Simulation summary

formula & space group & system & functional & remark & result \\
\hline
Pd2Ni3GeSi3 & Amm2 & (010) surface, 5.4 Å film & vdW-DF3-opt2 & - & workfunction 5.08 eV \\
Ge$_{2}$Ru$_{3}$Sc$_{3}$Si & P$\bar{6}$2m, #189 & (10$\bar{1}$0) face, 6.0 Å film & r2SCAN+SOC & doubtful: it includes the strain energy of another functional's geometry & surface energy γ 2.10 J m⁻² \\
AlBaFGe & P4/nmm, #129 & neutral barium interstitial, 32-atom cell, from the pure elements & GGA-PBEsol & doubtful & formation enthalpy 2.82 eV \\
Fe$_{4}$NiPd$_{4}$ & I4/mmm, #139 & - & r²SCAN & - & DOS within ~0.2 eV of E$_{F}$ 0.864 states/eV per atom; spin polarization near the Fermi level -71.17 %; highest spin magnetic moment among all atomic sites 3.114 Bohr magnetons \\
Ge$_{6}$MoZr$_{2}$ & C222, #21 & (001) face, 6.9 Å film & HSE & doubtful: it includes the strain energy of another functional's geometry & surface energy γ 1.63 J m⁻² \\
Ca$_{2}$Ni & Pnma, #62 & (010) face, 3.9 Å film & HSE & - & workfunction 2.91 eV \\
InTi$_{3}$ & Pm$\bar{3}$m, #221 & - & HSE & - & DOS within ~0.4 eV of E$_{F}$ 0.859 states/eV per atom \\
CSi$_{3}$Sn$_{2}$ & Cm, #8 & neutral vacancy on the silicon sublattice (site 3 of 3), 36-atom cell & HSE & - & DOS within ~0.4 eV of E$_{F}$ 0.162 states/eV per atom \\
cubic Laves phase Cr$_{2}$Nb & - & iridium substitutional on chromium, 1 in 16 & LDA & - & DOS within ~0.4 eV of E$_{F}$ 1.236 states/eV per atom \\
LaLiSn$_{2}$ & Cmcm, #63 & (001) face, 11.3 Å film & HSE & - & workfunction 3.78 eV \\
CaLa$_{2}$Zn & P4/mmm, #123 & neutral lanthanum-on-calcium antisite defect, 32-atom cell, from the pure elements & r²SCAN & - & formation enthalpy 0.16 eV \\
As$_{2}$Ga$_{2}$InSb & Cm, #8 & (010) face, 8.4 Å film & HSE & - & ⟨d$_{NN}$⟩ 2.513 Å; slab thickness d between the centres of the outermost atoms 7.097 Å; minimum nearest-neighbour distance 2.431 Å \\
Nb6TeSe & Pm-3 & - & PBEsol+DMFT & - & maximum PM-phase persistent d-shell moment 0.084 Bohr magnetons; maximum instantaneous local moment of a d shell 1.730 Bohr magnetons; quasiparticle mass enhancement 1/Z 1.094 \\
Cd5STe4 & R3m & (11-20) surface, 9.0 Å film & GGA-PBEsol & - & surface energy γ 0.24 J m⁻² \\
O$_{12}$ReU$_{3}$ & Im$\bar{3}$m, #229 & - & GGA-PBEsol & - & isotropic aggregate V$_{S}$ 2.954 km s⁻¹; Debye characteristic temperature from elastic data 386.8 K \\
CsRbAg6S4 & C2/m & - & MACE-MPA-0 (machine-learned potential) & - & G$_{H}$ 5.25 GPa; Young's modulus E in the Hill approximation 13.98 GPa; highest Gamma-point phonon wavenumber of the calculated cell 354.0 cm⁻¹; Poisson's ratio (Voigt–Reuss–Hill average) 0.330; aggregate compressional wave velocity V$_{P}$ 2.183 km s⁻¹; isotropic aggregate V$_{S}$ 1.099 km s⁻¹ \\
BiRhSe & P2$_{1}$3, #198 & (001) face, 12.6 Å film & MS1 & - & ionisation energy 4.62 eV \\
Ta5C2N3 & Cm & - & r2SCAN+SOC & - & DOS within ~0.4 eV of E$_{F}$ 0.448 states/eV per atom \\
Se$_{2}$Sn & R$\bar{3}$m, #166 & freestanding sheet, 1 layer & r²SCAN & - & ionisation energy 6.34 eV \\
Ag$_{6}$SnZn$_{6}$ & C2/m, #12 & - & r²SCAN & doubtful: the cell's symmetry or starting geometry may have kept it from a lower structure & a 10.74 Å; cell length b 8.878 Å; c-axis length 5.142 Å \\
GaRh$_{4}$Sc$_{3}$ & R$\bar{3}$m, #166 & neutral vacancy on the scandium sublattice (8-fold site), 32-atom cell, from the pure elements & GGA-PBEsol & - & formation enthalpy 3.63 eV \\
PdSi$_{2}$Ti$_{2}$ & P4/mbm, #127 & neutral silicon-on-titanium antisite defect, 30-atom cell, from the pure elements & PET-OMat-S (machine-learned potential) & - & formation enthalpy 3.08 eV \\
CSb$_{2}$Ta$_{2}$ & R$\bar{3}$m, #166 & freestanding sheet, 1 layer & rVV10 & doubtful & energy of cleavage 0.45 J m⁻² \\
rhombohedral LaAlO3 & R-3c & Hf substituting for Al, 1 in 8 & HSE & doubtful: it includes the strain energy of another functional's geometry & energy of substitution 1.95 eV \\